Simulation summary

Task: estimate the DFT-HSE06 result for wurtzite ZnS alloyed with Mg at 16.7% of the cation sites (stress-free, one quasi-random Zn40Mg8S48 cell) (remark: not checked against measurements).
Answer: ε<sub>11</sub>^S (static, ⊥ c) 7.81, ε<sub>∥</sub>(0) for E ∥ c at fixed strain 8.32, ordinary component of the high-frequency dielectric tensor, E ⊥ c 4.82 and high-frequency dielectric constant parallel to the c axis 4.91